First-principles data

amorphous HfO2 with 6.7 OH per nm², surface Hf atom (bonded to 5 O; 3.1 Å below the adsorbate-free surface's top heavy atom) beside reacted SiH2 (turned into H3OSi (with OH from the slab, on O)), coverage 0.84 per nm² by r2SCAN ΔSCF on r2SCAN+rVV10 geometries (remark: its lab check passed, but had no case like this; one small patch, and a learned potential made the glass; other products may be lower; less sure, as electrons probably drifted into a level that the hole pulls down; less sure for a transition metal in a compound) → Hf 4f7/2 chemical shift referenced to the substrate's own Hf 4f7/2 line -0.33 eV, final-state term of ΔE_B(Hf 4f7/2) relative to the substrate peak -0.42 eV
clean Si0.5Ge0.5(100)-p(2×2) with buckled dimers, Hf atom (in C9H17HfN2; bonded to 2 N and 5 C, and to Ge of the surface) of reacted HfCp(NMe2)3 (split into C9H17HfN2 (on Ge) and C2H6N (on Si)), at a coverage of 0.82/nm² by r2SCAN ΔSCF on r2SCAN+rVV10 geometries (remark: not checked against measurements; one random arrangement of the alloy; other products may be lower; less sure for a transition metal in a compound) → Hf 4f7/2 core-electron binding energy shift (ΔCEBE) from Hf attached to 3 N and 5 C in gaseous (C5H5)Hf[N(CH3)2]3 0.05 eV, initial-state part of the Hf 4f7/2 shift (relative to Hf bonded to 3 N and 5 C in gaseous HfCp(NMe2)3) 1.62 eV, final-state (screening) part of the Hf 4f7/2 shift (relative to Hf bonded to 3 N and 5 C in gaseous HfCp(NMe2)3) -1.57 eV
a-Si2N2O whose surface holds 1.7 NH2, 3.4 OH and 3.4 NH per nm², Hf atom (bonded to 4 O, and to O of the surface) of intact adsorbed Hf(OMe)4, at a coverage of 0.85/nm² by PBEsol ΔSCF on r2SCAN+rVV10 geometries (remark: not checked against measurements; one small patch, and a learned potential made the glass; the surface is metastable, as it has a lower form; less sure for a transition metal in a compound) → ΔBE(Hf 4f7/2) relative to Hf coordinated to 4 O in gaseous Hf(OMe)4 -0.30 eV
TiN(111) with a full NH adlayer extending the nitrogen sublattice, Hf atom (bonded to 4 Br, and to 3 N of the surface) of intact adsorbed HfBr4, at a coverage of 1.08/nm² by r2SCAN ΔSCF on r2SCAN+rVV10 geometries (remark: not checked against measurements; an idealized termination; less sure for a transition metal in a compound) → Hf 4f7/2 BE shift from Hf with 4 bonded Br neighbors in HfBr4 vapor (WF of the adsorbate-free surface added) -4.78 eV, initial-state Hf 4f7/2 binding energy shift (vs. Hf bound to 4 Br in gaseous HfBr4, work function of the adsorbate-free surface added) -2.71 eV, final-state (FS) term of the Hf 4f7/2 CLS (ref. Hf bound to 4 Br in HfBr4 gas, adsorbate-free surface WF added) -2.07 eV
β-Si3N4(0001) with 6.0 F and 6.0 NH per nm², Hf atom (bonded to 4 Br, and to F of the surface) of intact adsorbed HfBr4, at a coverage of 0.67/nm² by PBEsol ΔSCF on r2SCAN+rVV10 geometries (remark: not checked against measurements; less sure for a transition metal in a compound) → Hf 4f7/2 BE shift from Hf with 4 bonded Br neighbors in HfBr4 vapor -1.03 eV